[BEEF-vdW] Zr3NbAl12 (P4mm, #99), Zn-on-Al substitution (ZnAl) (site 2 of 8), sublattice concentration 1/24: D(E) averaged from about 0.4 eV below to about 0.4 eV above E_F = 0.299 states/eV per atom
[r2SCAN+rVV10] WP2 (Cmc21), Al substituting for W, 25% Al: D(E) averaged from about 0.4 eV below to about 0.4 eV above E_F = 0.271 states/eV per atom
[r2SCAN] MgPt2Ni (P4/mmm): D(E) averaged from about 0.4 eV below to about 0.4 eV above E_F = 0.628 states/eV per atom, DOS spin polarization near E_F = -42.20 %, highest spin moment of any atom = 0.890 μ_B
[r2SCAN+SOC] V5Ru6Si (Cmmm, #65): D(E) averaged from about 0.4 eV below to about 0.4 eV above E_F = 1.005 states/eV per atom
[r2SCAN+SOC] Zr8Ge2C3N3 (P-3m1), neutral C-on-N antisite (site 2 of 2), 48-atom cell: D(E) averaged from about 0.4 eV below to about 0.4 eV above E_F = 0.278 states/eV per atom
[MS-PBEl] LaYPS (R3m), Te substituting for S, 1 in 7: D(E) averaged from about 0.4 eV below to about 0.4 eV above E_F = 0.351 states/eV per atom
[PBEsol] Si7C5Ge2 (I-4m2, #119): D(E) averaged from about 0.4 eV below to about 0.4 eV above E_F = 0.194 states/eV per atom
[SOGGA] Ag14GaSn (Amm2, #38), neutral missing Ag atom (VAg) (site 6 of 7), calculated in a cell of 32 atoms: D(E) averaged from about 0.4 eV below to about 0.4 eV above E_F = 0.292 states/eV per atom